DFT results

Crystal, Space group, Functional, Formation energy [eV/atom]
CoMn2NbO6, "P1, #1", r2SCAN+rVV10, -2.19